When GaRh$_4$Y$_4$ (C2/m) is calculated with r²SCAN, the Drude plasma frequency is 2.91 eV, the Fermi velocity v$_F$ (rms) is 3.58 ×10⁵ m/s, the resistivity–mean free path product (ρλ) is 23.1 ×10⁻¹⁶ Ω m², the ω$_p$,min is 2.06 eV, the maximum plasma frequency is 3.71 eV and the product of bulk resistivity and mean free path (ρ$_{0λ}$) along the optimal axis is 15.0 ×10⁻¹⁶ Ω m².
We ran r²SCAN on GaNbY (P4/nmm) and found that its ρλ along the worst axis is 77.4 ×10⁻¹⁶ Ω m².
We ran r²SCAN on V$_2$CuSrO$_7$ (Pnma) and found that its local magnetic moment on Cu is 0.68 μB.
When AgBaNaH$_4$ (P3m1) is calculated with r²SCAN, the valence-band separation E$_{v1}$ − E$_{v2}$ is 0.29 eV.
We ran r²SCAN on AlTiZr (P6$_3$/mmc) and found that its mean imaginary dielectric constant ε₂ due to interband transitions at wavelengths of 800 to 2500 nm is 26.
We ran r²SCAN on MnZr$_3$Sc$_3$As$_2$ (P-62m) and found that its mean imaginary dielectric constant ε₂ due to interband transitions at wavelengths of 800 to 2500 nm is 38.
When ordered Y$_2$PSe$_{0.75}$S$_{0.25}$ (R-3m) is calculated with r²SCAN, the interband ε$_2$ at 0.5 eV is 4.6, the interband ε$_2$ at 0.75 eV is 1.5, the interband ε$_2$ at 1 eV is 4.0, the interband ε$_2$ at 1.25 eV is 5.4, the interband ε$_2$ at 1.5 eV is 2.5 and the interband ε$_2$ at 2 eV is 1.2.
We ran r²SCAN+rVV10 shifted to the HSE06 gap on Hg$_2$BrF$_3$ (C2/m) and found that its RI (long-wavelength limit) is 1.98, its high-frequency dielectric constant is 3.92, its refractive index at a wavelength of 589 nm is 2.06, its Δn(λ → ∞) is 0.207, its double refraction for 589 nm light is 0.241 and its direct absorption onset at α = 1 μm⁻¹ is 2.72 eV.